Computed values

When interstitial N in HfZrO4 (Pc) (polar orthorhombic phase, Hf and Zr in alternate (001) planes, charge -1, on the O site with 2 Zr at 2.04 to 2.16 Å and 1 Hf at 2.13 Å) is calculated with r2SCAN (remark: such values missed their lab check, which had only other elements; the frozen core may make Hf's shifts 10 to 20% too large), the initial-state Hf 4f BE shift vs. pristine bulk (one atom, 2.4 Å from defect center) is -0.31 eV, the initial-state Hf 4f BE shift vs. pristine bulk (one atom, 3.0 Å from defect center) is 0.04 eV and the initial-state Hf 4f BE shift vs. pristine bulk (one atom, 4.9 Å from defect center) is -0.25 eV.